First-principles data

* monoclinic Pt2Pd2GeSi3 (Pm, no. 6), (001) biaxial strain, ε = +1%: DFT (PBEsol) lattice constant a 5.668 Å, lattice constant b 3.597 Å, lattice constant c 5.968 Å, density 10.37 g/cm³, mean distance to the nearest neighbour 2.443 Å, shortest distance from Pt to its first shell of neighbours 2.425 Å
* CaAg4Bi2 (R-3m): DFT (PBE) lattice constant a 4.860 Å, lattice constant c 24.47 Å, density 8.855 g/cm³, mean distance to the nearest neighbour 2.990 Å
* tetragonal SrPbBr4 (P4/nmm, no. 129), under 2 GPa: r2SCAN+D3(BJ) lattice constant a 5.561 Å, lattice constant c 11.39 Å, density 5.793 g/cm³, mean distance to the nearest neighbour 2.971 Å, shortest distance from Pb to its first shell of neighbours 2.817 Å, longest distance from Pb to its first shell of neighbours 2.936 Å
* Al2Ga2AsPSb2 (Pm): DFT (PBE) lattice constant a 7.258 Å, lattice constant b 4.190 Å, lattice constant c 7.273 Å, density 4.320 g/cm³, mean distance to the nearest neighbour 2.495 Å, β of the conventional cell 109.3 °
* hexagonal SiO2 (P6_422, no. 181), (11-20) biaxial strain, ε = -3.6%: DFT (PBEsol) lattice constant a 4.994 Å, lattice constant c 5.359 Å, density 2.497 g/cm³, mean distance to the nearest neighbour 1.602 Å, shortest distance from O to its first shell of neighbours 1.599 Å, longest distance from O to its first shell of neighbours 1.612 Å [experiment: unstrained SiO2 (high quartz (hexagonal), P6222): a = 5.01, c = 5.47 Å (high-temperature form); unstrained SiO2 (β-quartz, P6222): density = 2.533 g/cm³ (high-temperature phase)]
* cubic Mn24Co4Al (I-43m, no. 217): DFT (PBE) lattice constant a 8.606 Å
* monoclinic TiPtSi2 (Pm, no. 6), +2% uniaxial deformation along [100]: DFT (PBEsol) lattice constant a 5.704 Å, lattice constant b 3.306 Å, lattice constant c 12.89 Å, density 8.173 g/cm³, mean distance to the nearest neighbour 2.495 Å, shortest distance from Ti to its first shell of neighbours 2.526 Å
* tetragonal La2RuAlO6 (P4/mmm, no. 123): DFT (PBEsol) lattice constant a 3.853 Å, lattice constant c 7.693 Å, density 7.298 g/cm³, mean distance to the nearest neighbour 2.057 Å, shortest distance from Ru to its first shell of neighbours 1.926 Å, longest distance from Ru to its first shell of neighbours 2.005 Å
* ScTi3N4 (Cmmm): DFT (PBEsol) lattice constant a 6.033 Å, lattice constant b 8.522 Å, lattice constant c 3.010 Å, density 5.248 g/cm³, mean distance to the nearest neighbour 2.113 Å
* ZrPCl (P3m1), -2.4% biaxial strain in the (0001) plane: PBE+D3(BJ) lattice constant a 3.568 Å, lattice constant c 5.959 Å, density 3.984 g/cm³, mean distance to the nearest neighbour 2.555 Å, shortest distance from Cl to its first shell of neighbours 2.692 Å, longest distance from Cl to its first shell of neighbours 2.692 Å
* tetragonal ordered Si0.5Ge0.5 (I-4m2, no. 119): DFT (PBEsol) lattice constant a 4.943 Å, lattice constant c 2.733 Å, density 5.008 g/cm³, mean distance to the nearest neighbour 2.564 Å, shortest distance from Si to another atom 2.564 Å
* tetragonal ordered ZnS0.8Te0.2 (I-4m2, no. 119): DFT (PBEsol) lattice constant a 3.904 Å, lattice constant c 27.31 Å, density 4.650 g/cm³, mean distance to the nearest neighbour 2.362 Å, shortest distance from Te to its first shell of neighbours 2.565 Å, longest distance from Te to its first shell of neighbours 2.565 Å
* orthorhombic HfZr2TiO8 (C222, no. 21), -3% uniaxial deformation along [100]: DFT (r2SCAN) lattice constant a 5.407 Å, lattice constant b 10.52 Å, lattice constant c 5.667 Å, density 5.532 g/cm³, mean distance to the nearest neighbour 2.005 Å, shortest distance from Hf to its first shell of neighbours 2.061 Å
* trigonal Ti8Al4CN3 (P-3m1, no. 164), (0001) biaxial strain, ε = +2%: DFT (r2SCAN) lattice constant a 3.061 Å, lattice constant c 26.95 Å, density 4.139 g/cm³, mean distance to the nearest neighbour 2.286 Å, shortest distance from C to its first shell of neighbours 2.109 Å, longest distance from C to its first shell of neighbours 2.109 Å
* LiAuO (Fddd), at 20 GPa: DFT (PBE) lattice constant a 7.687 Å, lattice constant b 7.417 Å, lattice constant c 9.223 Å, density 11.11 g/cm³, mean distance to the nearest neighbour 1.942 Å, shortest distance from Au to its first shell of neighbours 2.077 Å
* Ge5Si (Imm2): DFT (PBEsol) lattice constant a 3.993 Å, lattice constant b 11.97 Å, lattice constant c 5.636 Å, density 4.825 g/cm³, mean distance to the nearest neighbour 2.425 Å, shortest distance from Si to its first shell of neighbours 2.406 Å
* monoclinic SnGeSi4N8 (Pm, no. 6), -2.4% uniaxial deformation along [100]: DFT (PBE) lattice constant a 7.696 Å, lattice constant b 3.043 Å, lattice constant c 7.972 Å, density 4.203 g/cm³, mean distance to the nearest neighbour 1.767 Å, shortest distance from Sn to its first shell of neighbours 1.960 Å
* AsSb3 (Cm), -0.5% biaxial strain in the (100) plane: rVV10 lattice constant a 12.18 Å, lattice constant b 4.207 Å, lattice constant c 4.842 Å, density 5.900 g/cm³, mean distance to the nearest neighbour 2.778 Å, shortest distance from As to its first shell of neighbours 2.710 Å
* orthorhombic Nb2VN3 (Immm, no. 71), under 3 GPa: DFT (PBEsol) lattice constant a 3.019 Å, lattice constant b 4.295 Å, lattice constant c 9.073 Å, density 7.868 g/cm³, mean distance to the nearest neighbour 2.109 Å
* trigonal B3As2Sb (P3m1, no. 156), -0.8% uniaxial deformation along [0001]: DFT (PBEsol) lattice constant a 3.495 Å, lattice constant c 8.495 Å, density 5.619 g/cm³, mean distance to the nearest neighbour 2.083 Å, shortest distance from As to its first shell of neighbours 2.039 Å, longest distance from As to its first shell of neighbours 2.122 Å
* Cd4SSeTe2 (Pm), at 2 GPa: DFT (PBE) lattice constant a 6.207 Å, lattice constant b 4.420 Å, lattice constant c 8.871 Å, density 5.567 g/cm³, mean distance to the nearest neighbour 2.637 Å, shortest distance from Cd to its first shell of neighbours 2.543 Å
* NbW3S6Se2 (P3m1): PBE+D3(BJ) lattice constant a 3.221 Å, lattice constant c 24.36 Å, density 7.549 g/cm³, mean distance to the nearest neighbour 2.443 Å
* orthorhombic HfZrTi2Se8 (Pmm2, no. 25), (001) biaxial strain, ε = +1%: DFT (PBEsol) lattice constant a 5.222 Å, lattice constant b 5.224 Å, lattice constant c 10.44 Å, density 5.815 g/cm³, mean distance to the nearest neighbour 2.548 Å, shortest distance from Se to its first shell of neighbours 2.462 Å
* trigonal In4GaAlN6 (P3m1, no. 156): DFT (PBEsol) lattice constant a 3.404 Å, lattice constant c 16.66 Å, density 6.357 g/cm³, mean distance to the nearest neighbour 2.041 Å